DFT results

With r2SCAN+U, we obtain for chromium jarosite (KCr₃(SO₄)₂(OH)₆) a bulk modulus of 58 GPa.